Calculated properties

## GaN, iron replacing gallium adjacent to calcium replacing gallium, charge +1, spin 5/2, about Cs symmetry, nucleus: Ga with 4 N at 1.93 to 1.96 Å, 3.21 Å from the atom with the most spin, mean of 2 alike
HSE06 hybrid DFT results
remark: the ground state is unsure; the isotropic part lacks core polarization
smallest-magnitude principal value of the ⁶⁹Ga hyperfine tensor: 6.49 MHz
intermediate-magnitude principal value of the ⁶⁹Ga hyperfine tensor: 7.23 MHz
largest-magnitude principal value of the ⁶⁹Ga hyperfine tensor: 10.4 MHz